1. ZrTiCl8 (space group P2): DFT-LDA electron effective mass 4.41 m_e
2. Na2O (space group Fm-3m): r2SCAN+D3(BJ) electron effective mass 0.37 m_e